Calculations on MgZrPd<sub>2</sub> intermetallic [P4/mmm, #123] with DFT (PBEsol) (remark: doubtful) yield a phonon-limited resistivity at 300 K of 24.6 μΩ cm.